Calculations on Mo(CO)6 adsorbed on a full inhibitor layer of acetylacetone (enol) (bound by Hacac → C5H7O2* + ½ H2; 2.7 per nm²), less one molecule per cell, on bare W(110) (1.48 nm² cell) with r²SCAN+rVV10 (remark: the adsorbed molecule has taken so much charge that it has all but reacted) yield a nearest-neighbor distance from the molecule's C to surface W of 2.08 Å, a z-position of the precursor Mo relative to the top heavy atom of the undisturbed layer of -0.7 Å and a net Bader charge of the adsorbed molecule of -3.71 e.